Within rev-vdW-DF2 with spin-orbit coupling, a 7-layer stack of BN in Ab Bc Ca Ab Bc Ca Ab stacking (sites lettered from the bottom, anions in capitals) (remark: not checked against measurements) is found to have a mean electrostatic potential at the atomic positions in layer 2 referenced to that in layer 1 (bottom layer counted first) of 163.1 mV, a mean electrostatic potential at the atomic positions in layer 3 referenced to that in layer 2 (bottom layer counted first) of 143.6 mV, a mean electrostatic potential at the atomic positions in layer 4 referenced to that in layer 3 (bottom layer counted first) of 142.2 mV, a mean electrostatic potential at the atomic positions in layer 5 referenced to that in layer 4 (bottom layer counted first) of 141.9 mV, a mean electrostatic potential at the atomic positions in layer 6 referenced to that in layer 5 (bottom layer counted first) of 140.0 mV and a mean electrostatic potential at the atomic positions in layer 7 referenced to that in layer 6 (bottom layer counted first) of 108.0 mV.
Within DFT-LDA, AbA-BcB-AbA-stacked 3-layer WSe₂ (sites lettered from the bottom, anions in capitals) (remark: not checked against measurements) is found to have a mean electrostatic potential at the atomic positions in layer 2 referenced to that in layer 1 (bottom layer counted first) of -49.0 mV and a mean electrostatic potential at the atomic positions in layer 3 referenced to that in layer 2 (bottom layer counted first) of 49.0 mV.